DFT results

[GGA-PBE] tetragonal Hf3 S8 Zr1 (space group P-4m2, No. 115): ΔE_f = -1.31 eV atom⁻¹